Simulation summary

With r2SCAN+rVV10, we obtain for isolated Pt_ad on H:Ge(100)-(2×1) (one Ge–H bond per dimer atom) (remark: this method missed its lab check on metal adatoms; a lower site may have been missed; one such structure, met by chance) an adsorption energy referenced to the free atom, for the incorporated or reconstructed state of -5.016 eV.